DFT results

[r²SCAN+D4] PtAuSe4 (P2/m), (001) surface: surface energy = 0.2 J/m2
[r²SCAN] KSiSrTe3 (No. 63): magnetic moment = 0.0 μB/atom
[r²SCAN+rVV10] AsCd3Te2 (No. 36): formation energy = -0.3 eV/atom
[GGA-PBEsol] O3SiSn (No. 13): bulk modulus = 40 GPa
[HSEsol] Cu11Hg6CdSn5BTe24 (P1): volume = 29 Å³/atom
[r²SCAN] type-II clathrate silicon: shear modulus = 50 GPa, Young's modulus = 125 GPa [measured: Si (phase not stated): shear modulus = 66.5 GPa (isotropic average), Young's modulus = 160 GPa (polycrystal, microscale structure)]
[r²SCAN] B3BeLaRe (No. 65): volume = 12 Å³/atom
[r²SCAN] Si2TiZr2 (No. 127), (111) surface: surface energy = 2.1 J/m2
[r²SCAN+rVV10] Ag2MgPbS4 (No. 82), (100) surface: surface energy = 0.4 J/m2
[HSE06] In7Ir8K15O30 (No. 12): theoretical band gap = 2.8 eV
[r²SCAN+U] Sr7Cu16PdO24 (Pmm2): formation energy = -1.4 eV/atom
[r²SCAN] In6Ni4Pt6Sb3TeZr10 (No. 1), neutral V_In center, in the indium-rich limit: formation energy = 3.4 eV
[r²SCAN] InTe6Zn5 (No. 160): volume = 29 Å³/atom
[r²SCAN] B42BaMg30 (No. 189): formation energy = -0.1 eV/atom
[r²SCAN] AsB3Ca9O9Sb2 (No. 194): bulk modulus = 68 GPa
[HSE06] K3Nb2O9Ta (No. 35): theoretical least direct gap = 3.45 eV, theoretical band gap with spin-orbit coupling = 3.08 eV